Computed values

| formula | symmetry | case | functional | total cobalt spin population [electrons] | total germanium spin population [electrons] |
|---|---|---|---|---|---|
| diamond-cubic Ge | Fd-3m | Co on Ge's site, at the measured lattice, charge -2, spin 3/2, about Td symmetry | HSE06 | 2.44 | 0.56 |